First-principles data

Formula, Case, Functional, Remark, Lower limit of the base-10 logarithm of the rate of uptake on TiN(100) relative to that on SiOCH at 150 °C, Upper limit of log10 of the uptake rate on TiN(100) over that on SiOCH at 150 °C
"bare TiN(100) versus methylated amorphous SiO2 (a model of SiOCH), with 2.8 Si-CH3 and 1.4 OH per nm²", "initial uptake of bis(ethylcyclopentadienyl)ruthenium after the inhibitor butylphosphonic acid (100 Pa; a layer with a one-molecule gap in each cell wherever it stays, which leaves SiOCH with none), at 10 Pa precursor", transition-state theory on r2SCAN+rVV10 (no better than guessing on published processes), "this method missed its lab check on sticking probabilities; first steps on ideal surfaces, not a film's selectivity; one patch of a glass that a learned potential made; the limits are for a further step that takes 1 s or no time; the slab may have a lower form; this approach missed its lab check on selectivity; uptake on SiOCH may be too high; uptake on TiN(100) may be too low", -58.3, -54.4